{"formula": "tetragonal ScSi2NbO8", "sg": "No. 119", "xc": "sX-LDA", "calculated smallest direct gap [eV]": 4.593}
{"formula": "orthorhombic TiNbRu3Ga", "sg": "No. 38", "case": "-3% uniaxial strain along [001]", "xc": "r²SCAN", "lattice constant a [Å]": 3.142, "lattice constant b [Å]": 4.364, "lattice constant c [Å]": 12.61, "density [g/cm³]": 9.871, "mean distance to the nearest neighbour [Å]": 2.600, "shortest distance from Nb to its first shell of neighbours [Å]": 2.597}